Simulation summary

Compound & System & Method & Remark & Change in Griffith work of interfacial separation per solute atom (Rice-Wang, negative if embrittling), solute on the CoSi₂ fracture surface [eV] \\
\hline
Al substituting for Co at the coincidence interface of Si-terminated CoSi2(111) with Ru(0001) & one solute atom per 0.86 nm², matched at 7:13 surface cells, rotated by 5.2°, Ru strained by 2% and 2% & GGA-PBEsol & the same calculation in r2SCAN missed its lab check; an idealized interface, with no sites tried inside the Ru; the conductor would break within itself first & 0.21 \\